First-principles data

compound, symmetry, case, functional, result
monoclinic Cu2NpS4Tl2, #12, Mössbauer hyperfine parameters of 237Np, r2SCAN, Np IS vs. NpAl2 1 mm/s
orthorhombic Cl2F6NpRb, #71, Mössbauer hyperfine parameters of 237Np, r2SCAN+rVV10, Np IS vs. NpAl2 -39 mm/s
monoclinic Cu2K2NpSe4, #12, Mössbauer hyperfine parameters of 237Np, r2SCAN+rVV10, Np IS vs. NpAl2 4 mm/s
hexagonal B2Np, #191, Mössbauer hyperfine parameters of 237Np, r2SCAN, Np IS vs. NpAl2 -18 mm/s
orthorhombic AcNpO5, #71, Mössbauer hyperfine parameters of 237Np, r2SCAN, Np IS vs. NpAl2 -83 mm/s; nuclear quadrupole coupling constant of neptunium 108.35 mm/s; principal component of the electric field gradient at the neptunium site 55.4 ×10²¹ V/m²; asymmetry parameter of the electric field gradient at Np 0.50
Li3Bi2NpSe6, C2/m, 237Np Mössbauer spectrum, r2SCAN, Np IS vs. NpAl2 23 mm/s
monoclinic Cs3NpSc2Te6, #12, Mössbauer hyperfine parameters of 237Np, r2SCAN+rVV10, Np IS vs. NpAl2 23 mm/s